DFT results

At the RPBE//rev-vdW-DF2 level, the dissociation step *CCHCHCCHCC → *CHCHC + *CCHCC on the (10-15) facet of Ru (remark: not checked against measurements) shows an energy of reaction with all species adsorbed separately of 0.04 eV.
According to HSE06-D3(BJ)//r2SCAN+rVV10, the reaction Sb (adatom) + P (top layer) → Sb (top layer) + P (adatom) (an adatom's exchange into the top layer) on InP(110) clean surface (1.47 nm² cell) (remark: not checked against measurements) has a reaction energy of 0.74 eV.
According to optB88-vdW//rev-vdW-DF2, the elementary step cyclo[CH(O)CH2CHCHCHCH2CH2CH]* → cyclo[CH(O)CH2CHCHCHCHCH2CH]* + H* on the Cu(111) surface (remark: not checked against measurements) has an energy of reaction with all species adsorbed separately of 0.16 eV.
According to RPBE//rev-vdW-DF2, Rh(acac)3* → Rh(CH3C(O)CHC(CH2)O)(acac)2* + H* on Rh(111) (acac: acetylacetonate) (remark: this method puts whole depositions too far uphill) has an energy of reaction with all species adsorbed separately of 0.23 eV.
At the r2SCAN+rVV10//rev-vdW-DF2 level, N(CH3)2 transfer from adsorbed Al(N(CH3)2)(Cp) to the Al/Co-terminated CoAl(110) surface leaving adsorbed Al(Cp) (remark: this method puts whole depositions too far uphill; the slab's lower magnetic state isn't used) shows an energy of reaction with all species adsorbed separately of 0.40 eV.
According to optB88-vdW//rev-vdW-DF2, the dissociation step *Mo(CH3)F5 → *MoF5 + *CH3 on the (321) facet of Mo (remark: this method puts whole depositions too far uphill) has an energy of reaction with all species adsorbed separately of -1.62 eV.
At the HSE06-D3(BJ)//r2SCAN+rVV10 level, the reaction Mo(CO)6 → MoC6O6* (in which its C bonds to the surface's O) on hydroxylated m-ZrO2(-111) slab carrying 4.5 bridging OH per nm² (1.33 nm² cell) (remark: not checked against measurements) shows a reaction energy to the adsorbed products, relative to the separated reactants of -0.93 eV.
According to r2SCAN+rVV10, the etch step F2(g) → F (on a further H) + F (on a further Si), with the surface's Si-H parted, which frees HF (the first reaction of F2 near the Si-Si back bond of (*Si)SiF3) on Si(111), with one H on each top Si atom (1.15 nm² cell) (remark: not checked against measurements) has a product energy with respect to the separated reactants of -6.93 eV.
At the HSE06-D3(BJ)//r2SCAN+rVV10 level, the reaction Mo(CO)6 → Mo(CO)5* + CO at a full inhibitor layer of ethanethiol (bound by EtSH + OH* → C2H5S* + H2O; 4.5 per nm²) on non-crystalline Al2O3 with 7.2 surface OH groups per square nanometer (1.11 nm² cell) (remark: not checked against measurements; one patch of a glass that a learned potential made; the slab has a lower form) shows a reaction energy to the adsorbed products, relative to the separated reactants of 1.93 eV and a reaction energy between isolated reactants and isolated products of 1.89 eV.
At the rev-vdW-DF2 level, Hf–ligand bond cleavage in Hf(N(CH3)2)2* yielding Hf(N(CH3)2)* and N(CH3)2* on the Hf/N-terminated HfN(100) slab (remark: this method puts whole depositions too far uphill; the program warned about an electronic state) shows an energy of reaction with all species adsorbed separately of 1.29 eV.
At the r2SCAN+rVV10//rev-vdW-DF2 level, *SiF3CH3 → *SiF2CH3 + *F on t-MoSi2(112) (tetragonal phase, Si-terminated) (remark: not checked against measurements) shows an energy of reaction with all species adsorbed separately of -0.81 eV.
At the r2SCAN+rVV10 level, the reaction [C4H9S]* + Mo(C6H6)2 → [C4H9S]Mo(C6H6)* + C6H6 at a full inhibitor layer of butanethiol (bound by BuSH → C4H9S* + ½ H2; 5.6 per nm²), less one molecule per cell, on TiN(100) (clean surface) (1.78 nm² cell) (remark: not checked against measurements; a structure isn't fully relaxed; other bonds change too; the reference layer relaxed to a lower form) shows a reaction energy between isolated reactants and isolated products of -0.23 eV.
According to rev-vdW-DF2//r2SCAN+rVV10, the etch step Cl2(g) → 2 Cl (each on 3 Ti) (Cl2 breaking its Cl-Cl bond) on clean Ti(0001) (1.19 nm² cell) (remark: not checked against measurements; its electronic state is in doubt; r2SCAN+rVV10's magnetism here may be an artefact) has a product energy with respect to the separated reactants of -7.23 eV.
According to r2SCAN+rVV10//rev-vdW-DF2, loss of the I ligand from Al(CH3CH(CH2)CH3)I* to form Al(CH3CH(CH2)CH3)* and I* on Al-terminated gamma-TiAl(110) (remark: this method puts whole depositions too far uphill; the slab's lower magnetic state isn't used) has an energy of reaction with all species adsorbed separately of 0.01 eV.
According to optB88-vdW//rev-vdW-DF2, NH3* + I* -> NH2* + HI* on Co/Si-terminated CoSi (100) (remark: not checked against measurements) has an energy of reaction with all species adsorbed separately of 1.10 eV.
According to r2SCAN+rVV10//rev-vdW-DF2, SiCl2N(C(CH3)(NCH(CH3)2))(CH(CH3)2)* → iPr-amd* + SiCl2* on the Ni-terminated δ-Ni2Si(100) surface (axes b < a < c) (iPr-amd: N,N'-diisopropylacetamidinate) (remark: not checked against measurements) has an energy of reaction with all species adsorbed separately of -0.20 eV.
According to r2SCAN+rVV10, the reaction PH2* → PH* + H* (decomposition of an adsorbed fragment; the group's H moves to a surface C atom that is two bonds from its site) at two neighbouring atoms of a step's edge (C-PH2 and bare C) on H-covered 4H-SiC(0001) with bilayer steps, apart from the reacting sites (2.62 nm² cell) (remark: not checked against measurements) has a reaction energy of -1.05 eV.
At the r2SCAN+rVV10 level, the reaction SiH2Cl* → SiH2* + Cl* (decomposition of an adsorbed fragment; the group's Cl moves to a surface Ge atom that is three or more bonds from its site, and its Si atom bonds to a surface Ge atom that is two bonds from its site) at the two atoms of one dimer (Ge-SiH2Cl and Ge-Cl) on (001)-(2×1) surface of Si with a Ge surface layer one atom thick, clean away from the reaction site (2.36 nm² cell) (remark: not checked against measurements) shows a ΔE to the best-site product found of -0.05 eV.
According to rev-vdW-DF2, the reaction CHC* → CH* + C* on W(110) (remark: not checked against measurements) has an energy of reaction with all species adsorbed separately of -0.09 eV.
At the r2SCAN+rVV10//rev-vdW-DF2 level, ligand-to-surface H transfer converting Ru(CH3CH(CH2)CH3)F4* to Ru(CH3C(CH2)CH3)F4* + H* on RuAl(100) (Al-terminated) (remark: this method puts whole depositions too far uphill) shows an energy of reaction with all species adsorbed separately of -0.24 eV.
According to rev-vdW-DF2, the reaction AlH(iPr-amd)* → AlH* + iPr-amd* on Co(0001) (iPr-amd: N,N'-diisopropylacetamidinate) (remark: this method puts whole depositions too far uphill) has an energy of reaction with all species adsorbed separately of -0.08 eV.
At the r2SCAN on r2SCAN+rVV10 geometries level, the reaction Si-N + H2O → Si-OH + H-N of one molecule with one Si-N bond in silicon-rich amorphous SiN:H containing 13 at.% hydrogen (modeled as Si52N56H16) (at one 1.73 Å bond picked as typical, with the attacked Si bonded to 1 H, 2 N and 1 Si, and the leaving N to 3 Si at angles of 108° and 127° to the bond) (remark: the same calculation in r2SCAN+rVV10 missed its lab check on reaction energies; the glass is a bond-switching model; the attacked bond doesn't fully break) shows a reaction energy relative to the gas-phase molecule and the pristine glass (negative = exothermic) of 0.67 eV.
According to r2SCAN+rVV10, the reaction GeH3* → GeH2* + H* (decomposition of an adsorbed fragment; the group's H moves to a surface Si atom that is three or more bonds from its site, and its Ge atom bonds to a surface P atom that is two bonds from its site) at the two atoms of one dimer (Si-GeH3 and Si-H) on otherwise clean 2×1-reconstructed Si(001) with one P atom at the closest like top site that shares no bond with the site (2.36 nm² cell) (remark: not checked against measurements; a bare dimer is flat rather than buckled in some state) has a reaction energy of -0.21 eV and a ΔE to the best-site product found of -1.04 eV.
According to r2SCAN+rVV10, the reaction P=O + HF → P(F)-OH of one molecule with one P=O bond in Si28B6P4O75 model of BPSG with three B and two P for every 14 Si (mean over 3 typical bonds) (remark: this method missed its lab check on reaction energies; the glass is a bond-switching model) has a reaction energy relative to the gas-phase molecule and the pristine glass (negative = exothermic) of -0.28 eV.